DFT results

wurtzite AlN in P63mc, Zn on Al's site, charge +1, spin 1, about Cs symmetry, nucleus: Al with 4 N at 1.88 to 1.89 Å, 3.74 Å from the atom with the most spin, mean of 2 alike | PBEsol on HSE06 geometries | ²⁷Al C$_{Q}$: -1.80 MHz | atomic spin population (Voronoi partitioning): 0.006 electrons